DFT results

[ωB97M-V/SMD//B3LYP-D4 with no outer waters] [VO(C6H6O7)(OH)(H2O)](aq), distorted octahedral, singlet, ligand bound by 1 alcohol O and 2 carboxyl O, protonated at carboxyl O ×2; ligand, in any protonation state: citrate: q_IAO(V) = 1.47 e, IAO group charge of cit = -0.92 e, q_IAO(OH ligand) = -0.32 e, IAO charge on the water ligand = 0.21 e, oxo ligand charge (IAO) = -0.44 e, maximum hydrogen IAO charge = 0.450 e